Simulation summary

With r²SCAN+rVV10, we obtain for the band of the O-H stretch of OH bonded to Si (2 modes per cell) at the reacting site after the step O-SiMe3* + WF6 → O-WF5* + SiMe3F (earlier: SiMe3(NMe2) binds at O-H and loses NMe2 as HNMe2) on α-cristobalite SiO2(101) with a single-silanol density of 4.9 nm⁻² (slab model with a cell area of 1.6 nm²) (remark: such values missed their lab check in r2SCAN+rVV10; the product may have lower forms) a lowest harmonic normal-mode frequency within the band of 3806 cm-1, a position of the band's highest-lying mode in the harmonic approximation of 3837 cm-1, a harmonic vibrational frequency for an electric field normal to the surface of 3833 cm-1 and an ω_harm (E ∥ surface) of 3807 cm-1.